trigonal Hg4Ti3B4 (P-3m1) by r2SCAN+rVV10 → average volume per atom 13.9 Å³ per atom
MoCd7As16 (I222) by r2SCAN+rVV10 → formation enthalpy -0.02 eV/atom
LaF3 (Pnma), (101) surface by r²SCAN → surface formation energy 0.60 J m⁻²
tetragonal Ga3Ni8LiO16(001) surface (P-4m2) by r²SCAN → r2SCAN-calculated adsorption energy E_ads for OH 0.97 eV, r2SCAN-calculated adsorption energy E_ads for OOH 3.76 eV, E_ads(OH) − E_ads(OOH) (r2SCAN) -2.79 eV
tetragonal Ru4PrBaSi2As2 (P4/mmm) by r²SCAN → incompressibility 104 GPa
orthorhombic Mg3AsN (Imma) by r2SCANh → average volume per atom 14.8 Å³ per atom
Er3RhB4 (Pmmm) by r²SCAN → incompressibility 149 GPa
hexagonal BePt5Mg3 (P-62m) by r²SCAN → total magnetic moment per atom 0.00 Bohr magnetons per atom
monoclinic ZrTe3 (P21/m) by r2SCAN+D4 → incompressibility 29 GPa
triclinic WZr15O9N16 (P1) by r²SCAN → average volume per atom 12.7 Å³ per atom
rhombohedral Ni3Co10Si30 (R-3m) by r²SCAN → ρ 4.62 g cm⁻³, formation energy ΔEcp relative to the most competing phases 33 meV/atom, crystal binding energy relative to isolated atoms 5.03 eV/atom, Fermi-level density of states 0.27 per eV per atom
orthorhombic MgLi5SbSe2 (Imm2) by the study of doping limits (r2SCAN+rVV10, against HSE06's band edges) → p-type Fermi-level pinning energy above the valence-band maximum 0.35 eV, n-type doping limit (E_CBM − EF) 0.36 eV
tetragonal PdZrSc (P4/nmm) by r²SCAN (remark: the magnetic order is undecided) → maximum magnetic moment on an individual atom 0.39 μ_B, magnetisation μ0M 0.14 T, magnitude of the spin polarisation of the Fermi-level density of states 16 %, energy advantage of parallel spin alignment over the best alternative arrangement 2 meV per magnetic atom
tetragonal Pt5Ni21Ta5Te10 (I-4) by r²SCAN → formation enthalpy -0.33 eV/atom
tetragonal TiBa3O5 (P4/ncc) by r²SCAN → r2SCAN electronic dielectric constant 3.84
tetragonal Ta5Sr2O9 (P4/mmm) by r²SCAN → average volume per atom 12.9 Å³ per atom